Simulation summary

FeNbTe$_{3}$ (space group P2$_{1}$/m); r²SCAN+rVV10; magnitude of m$_{s}$(Fe) with SOC: 2.85 μ_B; magnitude of m$_{s}$(Nb) with SOC: 0.47 μ_B
Hf$_{3}$Mn$_{3}$Ge$_{2}$Si (space group P$\bar{6}$2m); DFT-r2SCAN; magnitude of m$_{s}$(Hf) with SOC: 0.27 μ_B; magnitude of m$_{s}$(Mn) with SOC: 3.19 μ_B; total spin moment (SOC included): 8.14 μB per formula unit
FeAuSb$_{4}$ (space group P2/m); DFT-r2SCAN; magnitude of m$_{s}$(Fe) with SOC: 1.90 μ_B
LiTlPaTe$_{3}$ (space group P2$_{1}$/m); r²SCAN+rVV10; magnitude of m$_{s}$(Pa) with SOC: 0.95 μ_B
TiTa$_{14}$Ru (space group Cmmm); DFT-r2SCAN; magnitude of m$_{s}$(Ti) with SOC: 0.53 μ_B; total spin moment (SOC included): 1.11 μB per formula unit
Sc2Mn3Ir (space group P63/mmc); DFT-r2SCAN; magnitude of m$_{s}$(Sc) with SOC: 0.23 μ_B; total spin moment (SOC included): 2.45 μB per formula unit
V$_{2}$CoPt$_{3}$ (space group Cmmm); DFT-r2SCAN; magnitude of m$_{s}$(V) with SOC: 1.61 μ_B; magnitude of m$_{s}$(Co) with SOC: 1.86 μ_B
Na$_{2}$RhTeO$_{6}$ (space group R3); DFT-r2SCAN; magnitude of m$_{s}$(Rh) with SOC: 0.49 μ_B
TaFeGe (space group P$\bar{6}$2m); DFT-r2SCAN; magnitude of m$_{s}$(Fe) with SOC: 2.26 μ_B
K$_{2}$NpW$_{3}$O$_{12}$ (space group R$\bar{3}$m); DFT-r2SCAN; magnitude of m$_{s}$(Np) with SOC: 2.36 μ_B
Na5Pu3O12 (space group P-62m); DFT-r2SCAN; magnitude of m$_{s}$(Pu) with SOC: 1.49 μ_B; total spin moment (SOC included): 4.62 μB per formula unit
KMnNpCl6 (space group P-31c); r²SCAN+U+rVV10; magnitude of m$_{s}$(Mn) with SOC: 4.49 μ_B; magnitude of m$_{s}$(Np) with SOC: 3.55 μ_B
Sr2CoIr (space group R3m); r²SCAN+rVV10; magnitude of m$_{s}$(Co) with SOC: 1.59 μ_B; magnitude of m$_{s}$(Ir) with SOC: 0.41 μ_B
Hf$_{2}$TiS$_{4}$ (space group C2/m); DFT-r2SCAN; magnitude of m$_{s}$(Ti) with SOC: 0.99 μ_B
K$_{3}$Mg$_{2}$NpS$_{6}$ (space group C2/m); DFT-r2SCAN; magnitude of m$_{s}$(Np) with SOC: 2.19 μ_B
Ni$_{3}$TeO$_{6}$ (space group R3); r²SCAN+U; magnitude of m$_{s}$(Ni) with SOC: 1.69 μ_B
Cs$_{3}$Rb$_{2}$OsO$_{6}$ (space group C2/m); DFT-r2SCAN; magnitude of m$_{s}$(Os) with SOC: 0.38 μ_B; total spin moment (SOC included): 0.93 μB per formula unit
W3Co20B6 (space group Fm-3m); DFT-r2SCAN; magnitude of m$_{s}$(W) with SOC: 0.20 μ_B; total spin moment (SOC included): 20.07 μB per formula unit
FrRb(O2)2 (space group C2/m); DFT-r2SCAN; magnitude of m$_{s}$(O) with SOC: 0.32 μ_B; total spin moment (SOC included): 2.00 μB per formula unit
Ce$_{4}$UN$_{5}$ (space group I4/mmm); DFT-r2SCAN; magnitude of m$_{s}$(Ce) with SOC: 0.52 μ_B; magnitude of m$_{s}$(U) with SOC: 1.36 μ_B; total spin moment (SOC included): 0.74 μB per formula unit
Sc$_{6}$Sn$_{2}$Ge (space group P$\bar{6}$2m); DFT-r2SCAN; magnitude of m$_{s}$(Sc) with SOC: 0.55 μ_B; total spin moment (SOC included): 5.90 μB per formula unit
Ba$_{7}$InSb$_{2}$O$_{2}$ (space group I4/mmm); r²SCAN+rVV10; magnitude of m$_{s}$(In) with SOC: 0.26 μ_B
YTaCo$_{2}$ (space group P4/mmm); DFT-r2SCAN; magnitude of m$_{s}$(Co) with SOC: 1.48 μ_B
Ce$_{2}$Pt$_{7}$Si$_{4}$ (space group Pnma); DFT-r2SCAN; magnitude of m$_{s}$(Ce) with SOC: 0.82 μ_B
TlZnCrCl$_{6}$ (space group P312); r²SCAN+U+rVV10; magnitude of m$_{s}$(Cr) with SOC: 2.74 μ_B
LuCm(PO4)2 (space group I-4m2); DFT-r2SCAN; abs(m$_{s}$) on Cm (SOC): 6.25 μ_B; total spin moment (SOC included): 6.84 μB per formula unit
Tl$_{2}$SrNpSe$_{4}$ (space group P2/m); r²SCAN+rVV10; magnitude of m$_{s}$(Np) with SOC: 2.92 μ_B
V2Pd9Au (space group P4/mmm); DFT-r2SCAN; magnitude of m$_{s}$(V) with SOC: 1.56 μ_B
RaMnS$_{2}$ (space group Cmcm); r²SCAN+rVV10; magnitude of m$_{s}$(Mn) with SOC: 3.99 μ_B
Fe$_{5}$Pt (space group Cmmm); DFT-r2SCAN; magnitude of m$_{s}$(Fe) with SOC: 2.95 μ_B; magnitude of m$_{s}$(Pt) with SOC: 0.57 μ_B; total spin moment (SOC included): 14.67 μB per formula unit
NaGd2OsO6 (space group P21/c); DFT-r2SCAN; magnitude of m$_{s}$(Gd) with SOC: 6.81 μ_B; magnitude of m$_{s}$(Os) with SOC: 1.32 μ_B
BaMnSn$_{2}$Se$_{4}$ (space group Cmcm); r²SCAN+rVV10; magnitude of m$_{s}$(Mn) with SOC: 4.16 μ_B